Computed values

When the reaction [C6H6N]* + Ru(tmm)(CO)3 → [C6H6N]Ru(tmm)(CO)2* + CO (Ru(tmm)(CO)3 = tricarbonyl(trimethylenemethane)ruthenium) at a full inhibitor layer of aniline (bound by aniline → C6H6N* + H*; 1.7 per nm²) on clean, unfunctionalized surface of amorphous HfO2 (1.19 nm² cell) is calculated with ωB97M-V//r²SCAN+rVV10 (remark: not checked against measurements; one patch of a glass that a learned potential made), the reaction energy from the separated reactants to the adsorbed products is 0.68 eV and the reaction energy from the separated reactants to the separated products is 0.61 eV.